{"compound": "LaIrF7", "space_group": "P21/c", "method": "r2SCAN", "energy offset ΔE to the next same-spin valence band [eV]": 0.00}
{"compound": "Rb3Ag2HgF9", "space_group": "P-3m1", "method": "r2SCAN", "magnitude of the Ag spin magnetic moment with spin-orbit coupling [Bohr magnetons]": 0.38}
{"compound": "Tl4ThTe4", "space_group": "C2/m", "method": "r²SCAN+rVV10", "cell volume per atom [Å^3/atom]": 36.3}
{"compound": "CoAuZn5", "space_group": "P4/mmm", "method": "r2SCAN", "Co 3d partial density of states at the Fermi level per eV per Co atom": 0.75, "Au 5d partial density of states at the Fermi level per eV per Au atom": 0.046, "Zn 3d partial density of states at the Fermi level per eV per Zn atom": 0.007}
{"compound": "TlCeHgTe3", "space_group": "Cmcm", "method": "r²SCAN+rVV10", "formation energy [eV atom⁻¹]": -0.89}
{"compound": "Zr6GaSb2", "space_group": "P-62m", "method": "r2SCAN", "plasma energy ħω_p [eV]": 2.11, "rms Fermi velocity ⟨v_F²⟩^(1/2) [×10⁵ m/s]": 3.67, "product of electrical resistivity ρ and carrier mean free path λ [×10⁻¹⁶ Ω m²]": 41.7, "lowest Drude plasma frequency [eV]": 1.35, "largest principal plasma frequency [eV]": 3.11, "resistivity–mean free path product along the best axis [×10⁻¹⁶ Ω m²]": 19.7}
{"compound": "Ca3Co2Te2O12", "space_group": "P1", "method": "r²SCAN+U", "maximum integrated spin magnetization within an atomic sphere [Bohr magnetons]": 2.97}
{"compound": "KCoP3O9", "space_group": "P-6c2", "method": "r²SCAN+U", "ΔE_hull [meV per atom]": 11, "calculated density [g cm⁻³]": 2.96}
{"compound": "Li2CaMgCl6", "space_group": "R3", "method": "r2SCAN", "electron effective mass for density of states calculations [m₀]": 3.5, "effective conduction band density of states (300 K) [cm⁻³]": 1.6e+20, "CB1–CB2 separation [eV]": 0.26, "hole mass [m₀]": 3.9, "mh* (DOS) [m₀]": 4.9, "VB effective density of states at room temperature [cm⁻³]": 2.7e+20}
{"compound": "RbF3", "space_group": "P212121", "method": "r2SCAN", "average volume of rubidium atoms by Bader partitioning [Å³]": 25.4, "average volume of fluorine atoms by Bader partitioning [Å³]": 15.4}
{"compound": "Rh5GeSi2", "space_group": "Pbam", "method": "r2SCAN", "optical reflectivity R at 450 nm [%]": 52, "optical reflectivity R at 550 nm [%]": 55, "optical reflectivity R at 633 nm [%]": 57, "optical reflectivity R at 650 nm [%]": 57}
{"compound": "Ni2O(PO4)", "space_group": "Pnma", "method": "r²SCAN+U", "volume magnetization μ0M [T]": 0.42, "spin polarization ratio at the Fermi level [%]": 100}
{"compound": "La2Ru2In3", "space_group": "P-1", "method": "r2SCAN", "cell volume per atom [Å^3/atom]": 23.5}
{"compound": "Ta2MoB2", "space_group": "P4/mbm", "method": "r2SCAN", "density of states at the Fermi level [per eV per atom]": 0.21}
{"compound": "Zr2PSe2", "space_group": "R-3m", "method": "r²SCAN+rVV10", "wavelength of the dip in reflectivity [nm]": 530, "reflectance R(λ_dip) [%]": 30}
{"compound": "CaAg", "space_group": "Pm-3m", "method": "r2SCAN", "Ca–Ag nearest-neighbor distance [Å]": 3.19}